| Formula | Space group | Functional | Result |
|---|---|---|---|
| monoclinic Ba4Ni2O7 | C2/m | DFT-r2SCAN | centre of the filled O p states -2.07 eV |
| tetragonal Cu3RuO5 | P4/nmm | DFT-r2SCAN | density 6.08 g/cm³; energy above competing phases 194 meV/atom; cohesive energy 4.29 eV/atom |
| rhombohedral Y2Fe3Ru(01-12) slab | R-3m | DFT-PBEsol | work function 3.4 eV |
| cubic NaSrSb | F-43m | r2SCAN, for one domain at 0 K | size of the longitudinal piezoelectric coefficient d along c 0.0 pC/N |